[DFT (r2SCAN)] Nb4Al (I4/mmm): density = 7.56 g/cm³, energy above competing phases = 50 meV/atom, cohesive energy = 6.02 eV/atom, states at Fermi level = 0.66 per eV per atom
[PBEsol+DMFT at 600 K, paramagnetic] RbCrCl3 (I4/mcm), double counting: following, kelvin: 600: paramagnet's largest lasting local moment along one axis by DMFT = 3.9 μB, largest instantaneous local moment along one axis by DMFT = 3.99 μB
[DFT (r2SCAN)] CsAuS (Cmcm): energy of formation = -0.9 eV per atom
[r²SCAN+D4] CuAu3I4 (C2/m): energy of formation = -0.1 eV per atom